Computed values

Compound; System; Method; Remark; Result
bare Cu(110) slab; "reaction [C6H6N]* + MoCl5 → Cl* + [C6H6N]MoCl4* at a full inhibitor layer of aniline (bound by aniline → C6H6N* + ½ H2; 3.7 per nm²), in-plane cell area 1.08 nm²"; r²SCAN+rVV10; "not checked against measurements; a lower path may exist; an unconfirmed saddle"; TS energy relative to separated reactants -1.05 eV
bare Ru(0001); "reaction [C6H12BO2]* + Ru(EtCp)2 → EtCp* + [C6H12BO2]Ru(EtCp)* (Ru(EtCp)2 = bis(ethylcyclopentadienyl)ruthenium) at a full inhibitor layer of pinacolborane (bound by HBpin → BC6H12O2* + ½ H2; 2.5 per nm²), 1.57 nm² cell"; optB88-vdW//r²SCAN+rVV10; "not checked against measurements; from a constrained structure, not a true saddle"; "TS energy relative to separated reactants 5.82 eV; activation energy from the adsorbed state 6.63 eV"
pristine TiN(100); "reaction [C4H7O]* + Mo(CO)6 → [C4H7O]Mo(CO)5* + CO at a full inhibitor layer of butanal (bound by butanal → C4H7O* + ½ H2; 5.6 per nm²), less one molecule per cell,, in-plane cell area 1.78 nm²"; optB88-vdW//r²SCAN+rVV10; "not checked against measurements; an unconfirmed saddle"; "TS energy relative to separated reactants 1.39 eV; activation energy from the adsorbed state 2.06 eV"
bare W(110) slab; "reaction AlCl3 → AlCl2* + Cl* at a full inhibitor layer of aniline (bound by aniline → C6H6N* + ½ H2; 2.7 per nm²), in-plane cell area 1.48 nm²"; optB88-vdW//r²SCAN+rVV10; "not checked against measurements; the inhibitors move aside, over an unknown barrier"; "TS energy relative to separated reactants -0.67 eV; activation energy from the adsorbed state 1.06 eV; energy of the adsorbed products relative to the separated reactants -0.91 eV"
non-crystalline SiO2 with 4.1 surface OH groups per square nanometer; "reaction O-H* + Ru(tmm)(CO)3 → O-Ru(CO)3(tmm·H)* (Ru(tmm)(CO)3 = tricarbonyl(trimethylenemethane)ruthenium) at a full inhibitor layer of octylphosphonic acid (bound by OctPO3H2 + OH* → PC8H18O3* + H2O; 4.1 per nm²), less one molecule per cell,, in-plane cell area 1.45 nm²"; rev-vdW-DF2//r²SCAN+rVV10; "not checked against measurements; an unconfirmed saddle; one patch of a glass that a learned potential made; the reference layer relaxed to a lower form; the slab has a lower form"; "TS energy relative to separated reactants 1.61 eV; activation energy from the adsorbed state 2.13 eV; shift of the transition-state energy by the inhibitor, inhibited less uninhibited surface, each at its best site 1.38 eV"
non-crystalline HfO2 with 6.7 surface OH groups per square nanometer; "reaction O-H* + InMe3 → O-InMe2* + CH4 (InMe3 = trimethylindium) at a full inhibitor layer of butanethiol (bound by BuSH + OH* → C4H9S* + H2O; 3.3 per nm²), less one molecule per cell,, in-plane cell area 1.19 nm²"; ωB97M-V//r²SCAN+rVV10; "not checked against measurements; one patch of a glass that a learned potential made"; "TS energy relative to separated reactants -0.14 eV; activation energy from the adsorbed state 0.97 eV; shift of the transition-state energy by the inhibitor, inhibited less uninhibited surface, each at its best site 0.45 eV; energy of the adsorbed products relative to the separated reactants -1.87 eV; overall reaction energy, separated reactants to separated products -1.68 eV"
bare Pt(111) slab; "reaction HfCl4 → HfCl3* + Cl* at a full inhibitor layer of butylphosphonic acid (bound by BuPO3H2 → PC4H10O3* + ½ H2; 4.8 per nm²), less one molecule per cell,, in-plane cell area 1.67 nm²"; rev-vdW-DF2//r²SCAN+rVV10; "not checked against measurements; an unconfirmed saddle; the reference layer relaxed to a lower form"; "TS energy relative to separated reactants -1.06 eV; activation energy from the adsorbed state 0.94 eV; shift of the transition-state energy by the inhibitor, inhibited less uninhibited surface, each at its best site 0.14 eV"
Si(100)-2×1 fully covered by H–Si–Si–OH dimers with the same orientation along the row; "reaction O-H* + Ru(tmm)(CO)3 → O-Ru(CO)3(tmm·H)* (Ru(tmm)(CO)3 = tricarbonyl(trimethylenemethane)ruthenium) at a full inhibitor layer of (dimethylamino)trimethylsilane (bound by SiMe3(NMe2) + H* → SiC3H9* + C2H7N; 3.4 per nm²), less one molecule per cell,, in-plane cell area 1.18 nm²"; HSE06-D3(BJ)//r²SCAN+rVV10; not checked against measurements; "TS energy relative to separated reactants 0.95 eV; activation energy from the adsorbed state 1.74 eV; shift of the transition-state energy by the inhibitor, inhibited less uninhibited surface, each at its best site 0.46 eV; energy of the adsorbed products relative to the separated reactants 0.17 eV"
a-Al2O3 with 7.2 F/nm²; "reaction [C5H15NSi]* + HfCl4 → [C5H15NSi]·HfCl4 at a full inhibitor layer of (dimethylamino)trimethylsilane (bound by SiMe3(NMe2) → SiMe3(NMe2)*; 0.9 per nm²), in-plane cell area 1.11 nm²"; r²SCAN+rVV10; "not checked against measurements; one patch of a glass that a learned potential made; the slab has a lower form"; "TS energy relative to separated reactants 1.15 eV; activation energy from the adsorbed state 2.58 eV; energy of the adsorbed products relative to the separated reactants 0.24 eV; overall reaction energy, separated reactants to separated products 1.09 eV"
bare Mo(110) slab; "reaction Ta(NtBu)(NMe2)3 → Ta(NtBu)(NMe2)2* + NMe2* (Ta(NtBu)(NMe2)3 = (tert-butylimido)tris(dimethylamido)tantalum) at a full inhibitor layer of aniline (bound by aniline → C6H6N* + ½ H2; 2.6 per nm²), less one molecule per cell,, in-plane cell area 1.54 nm²"; optB88-vdW//r²SCAN+rVV10; "not checked against measurements; from a constrained structure, not a true saddle"; "TS energy relative to separated reactants -0.57 eV; shift of the transition-state energy by the inhibitor, inhibited less uninhibited surface, each at its best site 2.88 eV"
bare TaN(100) (cubic, distorted); "reaction Hf(NMe2)4 → Hf(NMe2)3* + NMe2* (Hf(NMe2)4 = tetrakis(dimethylamido)hafnium) at a full inhibitor layer of ethanol (bound by EtOH → C2H5O* + ½ H2; 7.8 per nm²), less one molecule per cell,, in-plane cell area 1.54 nm²"; rev-vdW-DF2//r²SCAN+rVV10; "not checked against measurements; a structure isn't fully relaxed; from a constrained structure, not a true saddle; its electronic state is in doubt; the ideal slab's distortion is peculiar to this cell; the inhibitors move aside, over an unknown barrier"; "TS energy relative to separated reactants 3.57 eV; activation energy from the adsorbed state 4.15 eV; shift of the transition-state energy by the inhibitor, inhibited less uninhibited surface, each at its best site 6.06 eV"
NiSi(010) without adsorbates, in the Pnma convention that takes b as the shortest axis; "reaction [C4H9S]* + Ru(tmm)(CO)3 → [C4H9S]Ru(tmm)(CO)2* + CO (Ru(tmm)(CO)3 = tricarbonyl(trimethylenemethane)ruthenium) at a full inhibitor layer of butanethiol (bound by BuSH → C4H9S* + H*; 4.4 per nm²), less one molecule per cell,, in-plane cell area 1.13 nm²"; optB88-vdW//r²SCAN+rVV10; "not checked against measurements; a spectator ligand has slipped on or left its metal; from a constrained structure, not a true saddle; the products lie above the transition state; the reference layer relaxed to a lower form; the slab has a lower form"; TS energy relative to separated reactants 1.93 eV